Crystal	Symmetry	Case	Functional	Remark	Result
β-Si3N4(0001) with 6.0 OH and 6.0 NH per nm², carrying the product of O-H* + MoO2Br2 → O-MoO2Br* + HBr	-	reaction MoO2Br* + H2 → MoHO2* + HBr, surface cell area 1.50 nm², p = 10 Pa	transition-state theory on HSE06-D3(BJ)//r2SCAN+rVV10	not checked against measurements; the reference surface relaxed to a lower form; the slab has a lower form	Arrhenius Ea of the reaction from the adsorbed state at 250 °C 1.30 eV; lg(k/s⁻¹) for the reaction starting from the adsorbed state, 250 °C -2.4; log10(k_−1/s⁻¹) for the reverse step at 250 °C 9.3; Arrhenius activation energy for desorption of the gaseous product at 250 °C 0.27 eV; log10 k_des (k_des in s⁻¹) for the gaseous product at 250 °C 12.0; log10 γ (γ = reaction probability per collision) at 250 °C -15.5
an adatom of Pd on free-standing monolayer 2H-MoSe2	-	-	dielectric-dependent range-separated hybrid r2SCAN	the defect holds the carrier little better than the perfect sheet does; such values missed their lab check	trap level Et − Ev (0/-1) 2.47 eV; trap depth Ec − Et (0/-1) -0.03 eV; position of the 0/-1 defect transition level relative to E_vac -3.52 eV
isolated P⁰–I⁰ atom pair	-	lowest electronic state found, unrestricted calculation	scalar-relativistic r2SCAN	-	net number of unpaired spins at a separation of 0.25 Å 0.00; net number of unpaired spins at a separation of 0.3 Å 2; net number of unpaired spins at a separation of 0.35 Å 2; net number of unpaired spins at a separation of 0.4 Å 0.00; net number of unpaired spins at a separation of 0.45 Å 2; net number of unpaired spins at a separation of 0.5 Å 4
WCl2⁺ + Br + 2e⁻ channel in electron ionization of gaseous WCl2Br	-	-	r2SCAN-D4//ωB97X-D3(BJ)	not checked against measurements	thermochemical threshold Eth(0 K) 11.83 eV
cubic YPd3S4	Pm-3n	crystal structure from r2SCAN	r2SCAN + Boltzmann transport with a constant mean free path	not checked against measurements	transverse Lorentz-force magnetoresistance Δρ/ρ (mean over three axes, B × MFP = 100 T nm) 3.0 %; transverse Lorentz-force magnetoresistance Δρ/ρ (mean over three axes, B × MFP = 1000 T nm) 70 %; longitudinal orbital magnetoresistance Δρ/ρ at Bℓ = 100 T nm, averaged over three axes 1.6 %; longitudinal orbital magnetoresistance Δρ/ρ at Bℓ = 1000 T nm, averaged over three axes 18 %
SiMe3(NHSiMe3) adsorbed on Ru(0001), with a full layer of H in fcc hollows	-	0.99 intact molecules per nm²	r2SCAN+rVV10	not checked against measurements	binding energy to the surface (negative if bound) -0.66 eV
wurtzite-type Al0.83Sc0.17N with lanthanum substituted on 12.5% of the cation sites	-	cell and ions relaxed to zero stress, single Al34Sc8La6N48 SQS cell	r2SCAN+rVV10	-	clamped static relative permittivity perpendicular to the c axis 11.34; ε33^S (static) 14.80
Al–O bond scission of AlO* to Al* + O* over W(110)	-	-	optB88-vdW//rev-vdW-DF2	the same calculation in rev-vdW-DF2 missed its lab check	intrinsic activation energy of the surface step, from the adsorbed reactant 0.09 eV
low-density non-crystalline InGaZnO4 (mass density 5.53 g/cm³)	-	In atom (with a share of the trapped electrons; neighbours O at 2.14, 2.18, 2.18 and 2.59 Å; nearest metal Zn at 2.64 Å; 2.88 Å from the defect) at an O vacancy holding one H (charge -1; as H on metal; the missing O was bonded to 1 Ga and 2 Zn; nearest metals Ga at 1.8 Å, Zn at 2.1 Å, Zn at 2.6 Å, In at 2.9 Å and Ga at 3.1 Å)	r2SCAN meta-GGA	such values missed their lab check, which had only other elements; a learned potential made the glass; the structure isn't a minimum in HSE06; it may ionize in a larger cell; metals trap two of the electrons, and in HSE06 such forms are almost never as stable as charge +1; includes a lasting rearrangement of the glass	C_Q(¹¹⁵In) -335 MHz; asymmetry parameter of the nuclear quadrupole interaction 0.55
bare (0001) surface of α-Al2O3	-	C atom (in C2H5Zn; bonded to 2 H, C and Zn) of reacted ZnEt2 (split into C2H5Zn (on O) and C2H5 (on Al)), coverage = 0.73/nm2	r2SCAN ΔSCF on r2SCAN+rVV10 geometries	not checked against measurements; other products may be lower	core-level C 1s binding-energy shift (relative to C bonded to 2 H, C and Zn in gaseous ZnEt2) -0.65 eV; initial-state part of the C 1s shift (relative to C bonded to 2 H, C and Zn in gaseous ZnEt2) 0.23 eV; final-state (screening) part of the C 1s shift (relative to C bonded to 2 H, C and Zn in gaseous ZnEt2) -0.88 eV
SiH2I2* on Si-terminated TaSi2(10-12)	-	-	optB88-vdW//rev-vdW-DF2	the same calculation in rev-vdW-DF2 missed its lab check on binding energies; some starts fell apart, so it may be short-lived	Gibbs adsorption energy within the harmonic approximation at 200 °C and 10 Pa 0.15 eV; Gibbs adsorption energy within the harmonic approximation at 300 °C and 10 Pa 0.40 eV; Gibbs adsorption energy within the harmonic approximation at 400 °C and 10 Pa 0.66 eV
single Cu adatom on Cu(111) with 25% of the surface-layer atoms replaced by Ni	-	-	DFT (PBEsol)	the same calculation in r2SCAN+rVV10 missed its lab check on metal adatoms; the added element's arrangement is assumed	E_ads (vs. isolated atom, negative = bound) -3.197 eV